First-principles data

- the second intermediate in the aqueous cleavage of the Si-O bond of Si(OH)F2-OH by water (helped by H3PO4), 3 further explicit waters, etchant at 1 mol/L, associative path; at this point: adduct: ωB97M-V/SMD//B3LYP-D4 (remark: a structure keeps a stray imaginary mode) Si-O Wiberg bond order (bond to the leaving group) 0.73, intrinsic atomic orbital charge on the central Si 1.96 e, intrinsic atomic orbital charge on the leaving O -0.92 e